Relaxed structures from a DFT study of HF adsorbed on Al-terminated Al3Ti(110) precovered with 15.0 F per nm²

They can include metastable forms and reference structures, such as a clean host or a free molecule. Learned potentials proposed many of the starting structures, and made any amorphous part.

A slab (Al66F22HTi18), relaxed in rev-vdW-DF2 with the first 48 atoms held:
107
Lattice="10.842 0 0 -2.7105 12.9145 0 0 0 25" pbc="T T F"
Al 1.355 2.152 6
Al 4.066 2.152 6
Al 6.776 2.152 6
Al 9.487 2.152 6
Al -1.355 6.457 6
Al 1.355 6.457 6
Al 4.066 6.457 6
Al 6.776 6.457 6
Al -1.355 10.762 6
Al 1.355 10.762 6
Al 4.066 10.762 6
Al 6.776 10.762 6
Al 0 0 7.355
Ti 2.711 0 7.355
Al 5.421 0 7.355
Ti 8.132 0 7.355
Ti 0 4.305 7.355
Al 2.71 4.305 7.355
Ti 5.421 4.305 7.355
Al 8.132 4.305 7.355
Al 0 8.61 7.355
Ti 2.711 8.61 7.355
Al 5.421 8.61 7.355
Ti 8.131 8.61 7.355
Al 1.355 2.152 8.71
Al 4.066 2.152 8.71
Al 6.776 2.152 8.71
Al 9.487 2.152 8.71
Al -1.355 6.457 8.71
Al 1.355 6.457 8.71
Al 4.066 6.457 8.71
Al 6.776 6.457 8.71
Al -1.355 10.762 8.71
Al 1.355 10.762 8.71
Al 4.066 10.762 8.71
Al 6.776 10.762 8.71
Ti 0 0 10.066
Al 2.711 0 10.066
Ti 5.421 0 10.066
Al 8.132 0 10.066
Al 0 4.305 10.066
Ti 2.71 4.305 10.066
Al 5.421 4.305 10.066
Ti 8.132 4.305 10.066
Ti 0 8.61 10.066
Al 2.711 8.61 10.066
Ti 5.421 8.61 10.066
Al 8.131 8.61 10.066
Al 1.357 2.149 11.392
Al -1.34 6.484 11.394
Al 1.355 6.476 11.428
Al -1.342 10.765 11.408
Al 4.069 10.763 11.381
Al 6.775 10.753 11.437
Al 6.761 2.127 11.497
Al 4.063 2.178 11.539
Al 9.488 2.153 11.467
Al 6.781 6.438 11.533
Al 1.383 10.774 11.46
Al 4.082 6.46 11.562
Ti 0.011 4.309 12.701
Ti 5.362 4.304 12.727
Al 8.271 4.343 12.722
Al 2.61 4.393 12.69
Ti 8.107 8.646 12.731
Al 5.453 8.667 12.736
Al -2.522 12.891 12.726
Ti 0.075 12.895 12.718
Al 2.726 12.879 12.71
Ti 8.117 0.026 12.781
Ti 2.76 8.56 12.769
Al -0.139 8.668 12.751
F 1.149 8.773 14.007
Al 4.125 10.753 14.012
F 7.035 12.806 13.982
Al 1.495 2.059 14.081
F 6.986 3.914 14.129
Al -1.333 6.541 14.107
Al -1.309 10.818 14.21
Al 7.132 2.028 14.431
Al 3.932 6.149 14.511
F 4.668 4.511 14.68
Al 3.979 1.324 14.751
Al 7.027 7.369 14.826
F 3.24 7.781 14.757
Al 7.051 9.98 14.83
Al 1.182 11.603 14.819
F 7.55 0.401 14.93
Al 10.027 3.235 14.945
Al 0.944 5.255 14.978
F 2.758 10.785 15.249
F 5.553 2.088 15.311
F 5.456 10.718 15.299
F 0.201 1.801 15.418
F -0.006 6.731 15.442
F 5.453 6.692 15.401
F 2.793 2.457 15.484
F 8.196 6.191 15.518
F 8.458 2.649 15.611
F -0.031 10.555 15.615
F 8.241 11.075 15.601
F 2.558 5.605 15.694
F 4.133 0.024 16.065
F 6.93 8.678 16.128
F 0.037 4.246 16.264
H 2.452 8.31 16.306
F 2.162 8.508 17.178

A slab (Al66F22HTi18), relaxed in rev-vdW-DF2 with the first 48 atoms held:
107
Lattice="10.842 0 0 -2.7105 12.9145 0 0 0 25" pbc="T T F"
Al 1.355 2.152 6
Al 4.066 2.152 6
Al 6.776 2.152 6
Al 9.487 2.152 6
Al -1.355 6.457 6
Al 1.355 6.457 6
Al 4.066 6.457 6
Al 6.776 6.457 6
Al -1.355 10.762 6
Al 1.355 10.762 6
Al 4.066 10.762 6
Al 6.776 10.762 6
Al 0 0 7.355
Ti 2.711 0 7.355
Al 5.421 0 7.355
Ti 8.132 0 7.355
Ti 0 4.305 7.355
Al 2.71 4.305 7.355
Ti 5.421 4.305 7.355
Al 8.132 4.305 7.355
Al 0 8.61 7.355
Ti 2.711 8.61 7.355
Al 5.421 8.61 7.355
Ti 8.131 8.61 7.355
Al 1.355 2.152 8.71
Al 4.066 2.152 8.71
Al 6.776 2.152 8.71
Al 9.487 2.152 8.71
Al -1.355 6.457 8.71
Al 1.355 6.457 8.71
Al 4.066 6.457 8.71
Al 6.776 6.457 8.71
Al -1.355 10.762 8.71
Al 1.355 10.762 8.71
Al 4.066 10.762 8.71
Al 6.776 10.762 8.71
Ti 0 0 10.066
Al 2.711 0 10.066
Ti 5.421 0 10.066
Al 8.132 0 10.066
Al 0 4.305 10.066
Ti 2.71 4.305 10.066
Al 5.421 4.305 10.066
Ti 8.132 4.305 10.066
Ti 0 8.61 10.066
Al 2.711 8.61 10.066
Ti 5.421 8.61 10.066
Al 8.131 8.61 10.066
Al 1.339 6.461 11.332
Al 4.057 2.198 11.422
Al 4.067 6.427 11.395
Al 9.45 6.444 11.429
Al -1.377 10.756 11.447
Al 1.389 2.17 11.459
Al 6.789 2.162 11.465
Al 6.778 6.47 11.534
Al 4.059 10.731 11.474
Al 1.351 10.761 11.456
Al 9.495 2.131 11.552
Al 6.756 10.751 11.568
Al 0.05 0.032 12.707
Ti -0.009 4.378 12.662
Al 0.089 8.505 12.736
Ti 2.701 8.52 12.748
Al 5.306 8.54 12.692
Ti 8.106 8.616 12.683
Ti -0.064 12.873 12.685
Al 2.622 12.883 12.726
Al 8.156 4.228 12.782
Ti 5.441 4.293 12.762
Al 2.737 4.43 12.783
Ti 5.453 12.871 12.767
F 6.529 0.072 14.034
Al 1.382 6.487 14.008
F -1.186 8.557 14.028
F 4.136 0.776 14.219
Al 4.064 6.407 14.199
Al 1.414 10.507 14.179
Al 4.114 2.595 14.408
F 0.582 3.158 14.41
Al 6.664 10.697 14.433
F 7.225 8.972 14.523
Al 6.673 5.84 14.619
Al 9.555 2.821 14.738
F 6.117 12.378 14.694
Al 1.265 1.426 14.81
Al -1.006 5.645 14.78
Al -1.072 11.585 14.79
Al 6.529 3.23 14.968
Al 3.673 9.403 15.088
F 8.304 6.488 15.202
F 5.617 7.019 15.395
F 8.176 11.029 15.428
F 7.972 2.283 15.486
F 2.65 2.398 15.493
F 5.268 10.182 15.497
F 2.644 10.867 15.54
F 0.266 6.605 15.621
F 0.066 10.434 15.556
F 10.451 1.527 15.666
F 5.262 2.369 15.911
F 1.687 0.056 15.996
F 9.685 4.229 15.956
F 6.796 4.637 16.079
F 3.37 6.191 16.128
H 3.405 7.177 16.469
F 3.505 8.493 16.597

A slab (Al66F22HTi18), relaxed in rev-vdW-DF2 with the first 48 atoms held:
107
Lattice="10.842 0 0 -2.7105 12.9145 0 0 0 25" pbc="T T F"
Al 1.355 2.152 6
Al 4.066 2.152 6
Al 6.776 2.152 6
Al 9.487 2.152 6
Al -1.355 6.457 6
Al 1.355 6.457 6
Al 4.066 6.457 6
Al 6.776 6.457 6
Al -1.355 10.762 6
Al 1.355 10.762 6
Al 4.066 10.762 6
Al 6.776 10.762 6
Al 0 0 7.355
Ti 2.711 0 7.355
Al 5.421 0 7.355
Ti 8.132 0 7.355
Ti 0 4.305 7.355
Al 2.71 4.305 7.355
Ti 5.421 4.305 7.355
Al 8.132 4.305 7.355
Al 0 8.61 7.355
Ti 2.711 8.61 7.355
Al 5.421 8.61 7.355
Ti 8.131 8.61 7.355
Al 1.355 2.152 8.71
Al 4.066 2.152 8.71
Al 6.776 2.152 8.71
Al 9.487 2.152 8.71
Al -1.355 6.457 8.71
Al 1.355 6.457 8.71
Al 4.066 6.457 8.71
Al 6.776 6.457 8.71
Al -1.355 10.762 8.71
Al 1.355 10.762 8.71
Al 4.066 10.762 8.71
Al 6.776 10.762 8.71
Ti 0 0 10.066
Al 2.711 0 10.066
Ti 5.421 0 10.066
Al 8.132 0 10.066
Al 0 4.305 10.066
Ti 2.71 4.305 10.066
Al 5.421 4.305 10.066
Ti 8.132 4.305 10.066
Ti 0 8.61 10.066
Al 2.711 8.61 10.066
Ti 5.421 8.61 10.066
Al 8.131 8.61 10.066
Al 6.798 2.135 11.425
Al 1.4 2.204 11.432
Al 4.076 2.155 11.4
Al 1.355 6.476 11.392
Al 9.466 6.454 11.436
Al 1.348 10.778 11.408
Al 9.509 2.142 11.521
Al 4.068 6.429 11.486
Al -1.361 10.775 11.497
Al 4.058 10.762 11.471
Al 6.769 6.46 11.556
Al 6.771 10.753 11.552
Ti 5.476 4.218 12.639
Ti 2.679 0.041 12.739
Al 0.089 0.143 12.7
Ti 0.009 4.375 12.678
Al 5.337 8.547 12.706
Ti 2.714 8.622 12.737
Ti 8.097 8.618 12.724
Ti 5.436 12.913 12.675
Al 5.29 0.068 12.803
Al 8.164 4.206 12.76
Al 2.79 4.427 12.802
Al 0.112 8.626 12.787
F 6.623 0.079 14.04
F -1.197 8.486 14.048
Al 3.934 2.224 14.177
Al 1.369 6.467 14.161
Al 1.352 10.801 14.154
F 0.625 3.192 14.419
Al 6.797 10.694 14.356
F 6.4 12.47 14.465
Al 9.593 2.801 14.725
Al 6.471 5.616 14.65
F 7.25 8.94 14.687
Al 6.45 2.973 14.78
Al -1.148 5.633 14.757
Al 3.811 7.244 14.83
Al 1.413 1.487 14.903
Al 3.735 9.871 14.876
Al -1.014 11.739 14.896
F 8.086 6.335 15.205
F 7.988 2.18 15.341
F 5.337 10.49 15.425
F 8.246 11.049 15.409
F 5.241 1.923 15.566
F 2.715 2.49 15.636
F 2.633 6.119 15.579
F 0.057 6.652 15.585
F 5.362 6.668 15.595
F 0.088 10.506 15.57
F 2.631 11.083 15.577
F 10.505 1.547 15.651
F 9.614 4.204 15.931
F 6.602 4.332 16.011
F 3.762 8.565 16.142
F 1.649 0.116 16.162
H 8.082 8.602 16.294
F 8.425 8.482 17.162

A slab (Al66F22HTi18), relaxed in rev-vdW-DF2 with the first 48 atoms held:
107
Lattice="10.842 0 0 -2.7105 12.9145 0 0 0 25" pbc="T T F"
Al 1.355 2.152 6
Al 4.066 2.152 6
Al 6.776 2.152 6
Al 9.487 2.152 6
Al -1.355 6.457 6
Al 1.355 6.457 6
Al 4.066 6.457 6
Al 6.776 6.457 6
Al -1.355 10.762 6
Al 1.355 10.762 6
Al 4.066 10.762 6
Al 6.776 10.762 6
Al 0 0 7.355
Ti 2.711 0 7.355
Al 5.421 0 7.355
Ti 8.132 0 7.355
Ti 0 4.305 7.355
Al 2.71 4.305 7.355
Ti 5.421 4.305 7.355
Al 8.132 4.305 7.355
Al 0 8.61 7.355
Ti 2.711 8.61 7.355
Al 5.421 8.61 7.355
Ti 8.131 8.61 7.355
Al 1.355 2.152 8.71
Al 4.066 2.152 8.71
Al 6.776 2.152 8.71
Al 9.487 2.152 8.71
Al -1.355 6.457 8.71
Al 1.355 6.457 8.71
Al 4.066 6.457 8.71
Al 6.776 6.457 8.71
Al -1.355 10.762 8.71
Al 1.355 10.762 8.71
Al 4.066 10.762 8.71
Al 6.776 10.762 8.71
Ti 0 0 10.066
Al 2.711 0 10.066
Ti 5.421 0 10.066
Al 8.132 0 10.066
Al 0 4.305 10.066
Ti 2.71 4.305 10.066
Al 5.421 4.305 10.066
Ti 8.132 4.305 10.066
Ti 0 8.61 10.066
Al 2.711 8.61 10.066
Ti 5.421 8.61 10.066
Al 8.131 8.61 10.066
Al 6.795 2.134 11.421
Al 1.397 2.203 11.439
Al 4.072 2.155 11.403
Al 1.348 6.472 11.379
Al 9.465 6.458 11.448
Al 1.346 10.775 11.409
Al 9.51 2.139 11.518
Al 4.057 6.415 11.467
Al 6.768 6.451 11.542
Al -1.363 10.779 11.478
Al 4.055 10.76 11.486
Al 6.768 10.768 11.55
Ti 5.474 4.221 12.64
Ti 2.672 0.031 12.734
Al 0.082 0.127 12.7
Ti 0.005 4.376 12.683
Al 5.312 8.49 12.708
Ti 8.102 8.619 12.673
Ti 5.443 12.913 12.698
Al 5.283 0.061 12.798
Al 8.161 4.189 12.765
Al 2.785 4.442 12.818
Al 0.085 8.633 12.793
Ti 2.701 8.605 12.758
F 6.606 0.1 14.04
Al 1.344 6.481 14.128
F -1.247 8.566 14.054
Al 3.932 2.209 14.172
Al 1.327 10.819 14.159
Al 6.732 10.772 14.341
F 0.612 3.192 14.431
F 7.044 8.969 14.483
F 6.349 12.53 14.546
Al 6.459 5.638 14.648
Al -1.169 5.657 14.744
Al 9.584 2.829 14.764
Al 6.442 2.992 14.791
Al 1.383 1.482 14.919
Al 3.763 7.241 14.866
Al 3.698 9.872 14.886
Al -1.061 11.715 14.866
F 8.068 6.377 15.203
F 7.975 2.204 15.365
F 5.288 10.517 15.427
F 8.208 10.983 15.38
F 5.239 1.932 15.569
F 2.723 2.45 15.622
F 0.028 6.693 15.569
F 5.333 6.674 15.602
F 0.058 10.513 15.575
F 2.599 11.09 15.587
F 10.489 1.567 15.68
F 2.617 6.108 15.681
F 9.57 4.246 15.932
F 6.585 4.359 16.017
F 1.595 0.082 16.146
F 3.733 8.575 16.169
H 1.905 4.955 16.957
F 1.326 4.351 17.387

A slab (Al66F21Ti18), relaxed in rev-vdW-DF2 with the first 48 atoms held:
105
Lattice="10.842 0 0 -2.7105 12.9145 0 0 0 25" pbc="T T F"
Al 1.355 2.152 6
Al 4.066 2.152 6
Al 6.776 2.152 6
Al 9.487 2.152 6
Al -1.355 6.457 6
Al 1.355 6.457 6
Al 4.066 6.457 6
Al 6.776 6.457 6
Al -1.355 10.762 6
Al 1.355 10.762 6
Al 4.066 10.762 6
Al 6.776 10.762 6
Al 0 0 7.355
Ti 2.711 0 7.355
Al 5.421 0 7.355
Ti 8.132 0 7.355
Ti 0 4.305 7.355
Al 2.71 4.305 7.355
Ti 5.421 4.305 7.355
Al 8.132 4.305 7.355
Al 0 8.61 7.355
Ti 2.711 8.61 7.355
Al 5.421 8.61 7.355
Ti 8.131 8.61 7.355
Al 1.355 2.152 8.71
Al 4.066 2.152 8.71
Al 6.776 2.152 8.71
Al 9.487 2.152 8.71
Al -1.355 6.457 8.71
Al 1.355 6.457 8.71
Al 4.066 6.457 8.71
Al 6.776 6.457 8.71
Al -1.355 10.762 8.71
Al 1.355 10.762 8.71
Al 4.066 10.762 8.71
Al 6.776 10.762 8.71
Ti 0 0 10.066
Al 2.711 0 10.066
Ti 5.421 0 10.066
Al 8.132 0 10.066
Al 0 4.305 10.066
Ti 2.71 4.305 10.066
Al 5.421 4.305 10.066
Ti 8.132 4.305 10.066
Ti 0 8.61 10.066
Al 2.711 8.61 10.066
Ti 5.421 8.61 10.066
Al 8.131 8.61 10.066
Al 1.358 2.153 11.393
Al -1.34 6.485 11.394
Al 1.354 6.476 11.419
Al -1.342 10.765 11.407
Al 4.069 10.764 11.381
Al 6.776 10.755 11.434
Al 6.759 2.124 11.494
Al 4.061 2.182 11.544
Al 9.487 2.154 11.471
Al 6.783 6.436 11.539
Al 4.087 6.458 11.536
Al 1.383 10.773 11.461
Ti 0.013 4.315 12.704
Ti 5.354 4.31 12.739
Al 8.273 4.344 12.72
Al 2.615 4.416 12.695
Ti 8.107 8.647 12.731
Al 5.456 8.677 12.731
Al -2.523 12.894 12.726
Ti 0.074 12.895 12.717
Al 2.727 12.876 12.711
Ti 8.115 0.02 12.783
Ti 2.761 8.548 12.769
Al -0.138 8.668 12.751
F 1.145 8.777 14.006
Al 4.11 10.744 14.018
F 7.036 12.799 13.982
Al 1.499 2.065 14.079
F 6.99 3.899 14.122
Al -1.33 6.54 14.108
Al -1.313 10.818 14.208
Al 7.136 2.017 14.432
Al 3.922 6.097 14.537
Al 3.981 1.319 14.75
F 4.692 4.481 14.718
F 3.237 7.719 14.665
Al 7.019 7.362 14.815
Al 7.047 9.976 14.826
Al 1.179 11.597 14.808
F 7.557 0.393 14.936
Al 10.029 3.236 14.942
Al 0.946 5.259 14.982
F 5.559 2.071 15.318
F 5.451 10.709 15.301
F 2.749 10.775 15.265
F 0.203 1.802 15.417
F 5.447 6.686 15.399
F 2.797 2.451 15.488
F 8.191 6.19 15.518
F -0.008 6.731 15.459
F 8.462 2.646 15.611
F -0.029 10.553 15.625
F 8.237 11.068 15.607
F 2.555 5.585 15.734
F 4.128 0.015 16.064
F 6.926 8.671 16.125
F 0.032 4.245 16.269
